compound	space group	theory	direct absorption at 589 nm [per μm]
FrAu2As	Cmcm	r²SCAN+rVV10 shifted to the HSE06 gap	12
Li2Cr2TiS6	C2/m	r²SCAN shifted to the HSE06 gap	26